First-principles data

Q: What does HSE give for Zr<sub>2</sub>TiCu (P4/mmm) (remark: doubtful: it includes the strain energy of another functional's geometry)?
A: The heat of formation is -0.05 eV atom⁻¹.

Task: estimate the r²SCAN result for Ta6Al7 (R-3m).
Answer: volume per atom 16.1 A^3/atom